Compound & System & Theory & Remark & Result \\
\hline
amorphous ternary oxide containing gallium and zinc in a mole ratio of 2 to 1 & O atom (bonded to 3 Ga; 3.99 Å from the defect) at interstitial H (charge -1; as a hydroxyl; nearest metals Ga at 2.2 Å, Ga at 2.2 Å, Zn at 2.4 Å, Ga at 2.9 Å and Ga at 3.1 Å) & LAK on r²SCAN geometries & such values missed their lab check; a learned potential made the glass; metals trap two of the electrons & quadrupole coupling C_Q of ¹⁷O 5.77 MHz \\
amorphous oxide with a metal composition of In:Ga:Zn = 2:1:3 & O atom (bonded to 2 In and 1 Ga; 2.74 Å from the defect) at an O vacancy (charge +2; the missing O was bonded to 2 In and 1 Zn; nearest metals Zn at 2.4 Å, Zn at 2.6 Å, In at 2.7 Å, In at 3.0 Å and In at 3.1 Å) & r2SCAN meta-GGA & such values missed their lab check; a learned potential made the glass; the sign means little, as η is near 1 & quadrupole coupling C_Q of ¹⁷O 4.85 MHz; field-gradient asymmetry η 0.99 \\
amorphous oxide with a metal composition of In:Ga:Zn = 2:3:1 & O atom (bonded to 3 In and 1 Ga; 3.87 Å from the defect) at interstitial H (charge +1; as a hydroxyl; nearest metals Ga at 2.5 Å, In at 2.6 Å, In at 2.6 Å, In at 2.8 Å and Zn at 3.2 Å) & LAK on r²SCAN geometries & such values missed their lab check; a learned potential made the glass; includes a lasting rearrangement of the glass & quadrupole coupling C_Q of ¹⁷O -0.86 MHz \\
amorphous ternary oxide containing indium and gallium in a mole ratio of 2 to 1 & O atom (bonded to 3 In and 1 Ga at 1.90 to 2.35 Å), defect-free, melt-quenched sample 4 & r²SCAN with semicore states & such values missed their lab check; a learned potential made the glass & quadrupole coupling C_Q of ¹⁷O -2.43 MHz \\
amorphous oxide with a metal composition of In:Ga:Zn = 3:2:1 & O atom (bonded to 2 In and 1 Zn; to 3 In without the defect; 3.32 Å from the defect) at an O vacancy (charge 0; the missing O was bonded to 4 In; nearest metals In at 1.7 Å, In at 2.1 Å, In at 2.1 Å, In at 2.3 Å and Ga at 3.3 Å) & r2SCAN meta-GGA & such values missed their lab check; a learned potential made the glass & quadrupole coupling C_Q of ¹⁷O 5.40 MHz; field-gradient asymmetry η 0.41 \\
amorphous In-Ga oxide (In:Ga = 1:1) & O atom (bonded to 2 In and 1 Ga at 1.82 to 2.15 Å), defect-free, quenched sample 6 & LAK on r²SCAN geometries & such values missed their lab check; a learned potential made the glass & quadrupole coupling C_Q of ¹⁷O 4.82 MHz \\
amorphous In-Ga oxide (In:Ga = 1:5) & O atom (bonded to 4 Ga at 1.84 to 2.21 Å), defect-free, quenched sample 8 & LAK on r²SCAN geometries & such values missed their lab check; a learned potential made the glass & quadrupole coupling C_Q of ¹⁷O -2.01 MHz \\
amorphous oxide with a metal composition of In:Ga:Zn = 1:4:1 & O atom (bonded to 3 Ga; 3.14 Å from the defect) at an O vacancy (charge 0; the missing O was bonded to 3 In and 1 Ga; nearest metals Ga at 1.6 Å, In at 1.8 Å, In at 2.6 Å, In at 2.7 Å and Ga at 3.2 Å) & LAK on r²SCAN geometries & such values missed their lab check; a learned potential made the glass & quadrupole coupling C_Q of ¹⁷O 3.19 MHz \\
amorphous ternary oxide containing gallium and zinc in a mole ratio of 1 to 1 & O atom (bonded to 1 Ga and 3 Zn; 3.43 Å from the defect) at an O vacancy (charge 0; the missing O was bonded to 2 Ga and 1 Zn; nearest metals Ga at 1.2 Å, Ga at 1.6 Å, Zn at 2.1 Å, Zn at 2.8 Å and Ga at 3.2 Å) & LAK on r²SCAN geometries & such values missed their lab check; a learned potential made the glass & quadrupole coupling C_Q of ¹⁷O 2.10 MHz \\
amorphous ternary oxide containing indium and gallium in a mole ratio of 1 to 2 & O atom (bonded to 1 In and 2 Ga; 2.66 Å from the defect) at an O vacancy holding one H (charge +1; as H on metal; the missing O was bonded to 3 Ga; nearest metals Ga at 1.6 Å, Ga at 2.8 Å, Ga at 2.9 Å, In at 3.1 Å and Ga at 3.5 Å) & LAK on r²SCAN geometries & such values missed their lab check; a learned potential made the glass & quadrupole coupling C_Q of ¹⁷O 4.75 MHz \\
amorphous oxide with a metal composition of In:Ga:Zn = 3:1:1 & O atom (bonded to 1 In and 2 Ga; 2.95 Å from the defect) at an O vacancy (charge 0; the missing O was bonded to 2 In and 1 Ga; nearest metals In at 1.4 Å, Ga at 1.8 Å, In at 2.9 Å, In at 3.3 Å and Zn at 3.5 Å) & HSE06 on r²SCAN geometries & such values missed their lab check; a learned potential made the glass; includes a lasting rearrangement of the glass; the sign means little, as η is near 1 & quadrupole coupling C_Q of ¹⁷O -3.02 MHz \\
amorphous oxide with a metal composition of In:Ga:Zn = 1:2:1 & O atom (bonded to 1 In and 2 Ga; 2.68 Å from the defect) at interstitial H (charge -1; as H on metal; nearest metals Ga at 1.5 Å, Zn at 2.3 Å, Ga at 3.1 Å, Ga at 3.2 Å and Ga at 3.2 Å) & LAK on r²SCAN geometries & such values missed their lab check; a learned potential made the glass; usually not the lowest form at this charge & quadrupole coupling C_Q of ¹⁷O 5.68 MHz \\
amorphous ternary oxide containing gallium and zinc in a mole ratio of 1 to 5 & O atom (bonded to 2 Ga and 1 Zn; 3.05 Å from the defect) at interstitial H (charge -1; as H on metal; nearest metals Zn at 1.6 Å, Zn at 1.7 Å, Zn at 2.7 Å, Zn at 2.9 Å and Zn at 3.0 Å) & r2SCAN meta-GGA & such values missed their lab check; a learned potential made the glass; usually not the lowest form at this charge; includes a lasting rearrangement of the glass & quadrupole coupling C_Q of ¹⁷O 5.69 MHz; field-gradient asymmetry η 0.82 \\
amorphous ternary oxide containing gallium and zinc in a mole ratio of 5 to 1 & O atom (bonded to 2 Ga and 1 Zn; 3.11 Å from the defect) at interstitial H (charge +1; as a hydroxyl; nearest metals Ga at 2.4 Å, Zn at 2.6 Å, Ga at 2.6 Å, Zn at 3.1 Å and Ga at 3.1 Å) & LAK on r²SCAN geometries & such values missed their lab check; a learned potential made the glass; includes a lasting rearrangement of the glass & quadrupole coupling C_Q of ¹⁷O 5.61 MHz \\
a-InGaZnO$_{4}$ cooled at a rate of 3 × 10¹² K/s & O atom (bonded to 1 In, 1 Ga and 1 Zn; 2.79 Å from the defect) at an O vacancy with one H 4.4 Å away (charge +1; as H on metal; the missing O was bonded to 2 Ga and 1 Zn; the metals nearest to the vacant site are Ga at 1.8 Å, Ga at 2.0 Å, Zn at 2.7 Å, Zn at 2.9 Å and Zn at 3.2 Å) & HSE06 on r²SCAN geometries & such values missed their lab check; a learned potential made the glass & quadrupole coupling C_Q of ¹⁷O -4.88 MHz \\
amorphous In-Zn oxide (In:Zn = 2:1) & O atom (bonded to 3 In; 2.51 Å from the defect) at an O vacancy (charge +2; the missing O was bonded to 3 In and 1 Zn; nearest metals Zn at 2.0 Å, In at 2.4 Å, In at 2.5 Å, In at 2.6 Å and In at 3.3 Å) & r2SCAN meta-GGA & such values missed their lab check; a learned potential made the glass; the sign means little, as η is near 1 & quadrupole coupling C_Q of ¹⁷O 3.79 MHz; field-gradient asymmetry η 0.91 \\